Calculated properties

HSE12s gives a substitutional sulfur impurity at the phosphorus site in a sheet of CrPO<sub>5</sub> (substituted fraction x = 1/4) a vacuum work function of 6.45 eV. HSEsol gives the (110) V<sub>3</sub>AsN surface (Cmcm, No. 63) (film 5.9 angstroms in thickness) a vacuum work function of 3.89 eV. r²SCAN predicts that the (10-11) Pt<sub>3</sub>Pd<sub>2</sub>Zn<sub>4</sub> surface (P-3m1, No. 164) (film 10.1 angstroms in thickness) has a vacuum work function of 4.46 eV. HISS+SOC predicts that the (11-20) Au<sub>2</sub>SnSb surface (R3m, No. 160) (film 4.1 angstroms in thickness) has a vacuum work function of 4.86 eV. rVV10 gives a sheet of TaMo<sub>2</sub>Se<sub>6</sub> (Cm, No. 8) (layer number N = 1) a vacuum work function of 5.42 eV. r²SCAN gives the (110) Ag<sub>4</sub>SnSb surface (P4/mmm, No. 123) (film 5.2 angstroms in thickness) a vacuum work function of 4.52 eV. PBEsol gives the (010) Y<sub>2</sub>ScRh<sub>3</sub> surface (Cmmm, No. 65) (film 14.1 angstroms in thickness) a vacuum work function of 3.48 eV. HSE06 gives a (010) film of Y<sub>2</sub>CuTe (film thickness ~11 Å, plane indexed on the ordered lattice) a vacuum work function of 3.71 eV. PBEsol gives the (10-11) Ta<sub>6</sub>Zn<sub>7</sub> surface (R-3m, No. 166) (film 8.5 angstroms in thickness) a vacuum work function of 4.20 eV. PBEsol gives the (110) FeCo<sub>5</sub> surface (P4/mmm, No. 123) (film 3.5 angstroms in thickness) a vacuum work function of 4.74 eV. r²SCAN gives the (100) CaNiO<sub>3</sub> surface (I4/mcm, No. 140) (film 5.0 angstroms in thickness) a vacuum work function of 6.11 eV. GAM predicts that the (11-20) Sc<sub>4</sub>IrCoNi<sub>2</sub> surface (R-3m, No. 166) (film 11.1 angstroms in thickness) has a vacuum work function of 3.61 eV. AM05 predicts that the (101) Mg<sub>4</sub>ZrAg<sub>5</sub> surface (P4/mmm, No. 123) (film 12.4 angstroms in thickness) has a vacuum work function of 3.32 eV. r²SCAN gives the (100) Ti<sub>3</sub>InN surface (C2/m, No. 12) (film 4.4 angstroms in thickness) a vacuum work function of 3.86 eV. HSE06 predicts that the (110) surface of Ta2VFe (Fm-3m) (6.5 Å film) has a vacuum work function of 4.75 eV. r2SCAN+SOC predicts that the (110) ZrCu<sub>2</sub>Ga surface (Fm-3m, No. 225) (film 8.7 angstroms in thickness) has a vacuum work function of 4.51 eV. PBEsol gives the (10-10) surface of Ni3In (P63/mmc) (13.7 Å film) a vacuum work function of 4.50 eV. r²SCAN gives the (11-20) HfZrTi<sub>2</sub>N<sub>4</sub> surface (R-3m, No. 166) (film 6.2 angstroms in thickness) a vacuum work function of 2.99 eV. r2SCAN+SOC gives the (100) HfTiTa<sub>2</sub>Ge<sub>2</sub> surface (I4mm, No. 107) (film 5.7 angstroms in thickness) a vacuum work function of 4.07 eV. r²SCAN predicts that a (110) film of IrCoCuAl (~8 Å thick, outermost Al replaced by Ga) has a vacuum work function of 4.87 eV. r2SCAN+rVV10 predicts that the (10-11) Nb<sub>10</sub>Ge<sub>7</sub> surface (P-31m, No. 162) (film 8.4 angstroms in thickness) has a vacuum work function of 3.94 eV. SG4 predicts that the (10-10) HfNiGa surface (P-62m, No. 189) (film 17.6 angstroms in thickness) has a vacuum work function of 3.94 eV. r²SCAN predicts that the (11-20) surface of TiNbMo2N4 (P-6m2) (4.3 Å film) has a vacuum work function of 3.74 eV. PBEsol predicts that a (100) film of CuNb<sub>2</sub>O<sub>6</sub> (slab thickness of about 11 Å, indexed in the ordered cell, O atoms nearest the surface replaced with S) has a vacuum work function of 5.95 eV. rMS-RPBEl gives the (110) surface of Hf2Ti3CN4 (I4mm) (4.4 Å film) a vacuum work function of 2.67 eV. HSE06 predicts that the (11-20) Ti<sub>2</sub>Si surface (P6<sub>3</sub>/mmc, No. 194) (film 8.8 angstroms in thickness) (remark: doubtful) has a vacuum work function of 4.30 eV. TASK gives the (10-10) surface of MgYRh (P-62m) (12.5 Å film) a vacuum work function of 2.47 eV. LDA predicts that the (100) Fe<sub>2</sub>Co<sub>3</sub>Ni<sub>4</sub> surface (C2/m, No. 12) (film 10.0 angstroms in thickness) has a vacuum work function of 4.86 eV. r²SCAN predicts that the (110) surface of FeCo4Pt5 (Pmmm) (4.3 Å film) has a vacuum work function of 5.05 eV. PBEsol+D3(BJ) predicts that the (100) CeTeCl surface (P4/nmm, No. 129) (film 4.4 angstroms in thickness) (remark: doubtful) has a vacuum work function of 4.32 eV. HSE03 gives the (0001) surface of Ta4Mo3 (R-3m) (13.1 Å film) a vacuum work function of 3.73 eV. r²SCAN gives the (11-20) surface of Fe2Co2Ni (R3m) (3.7 Å film) a vacuum work function of 3.99 eV.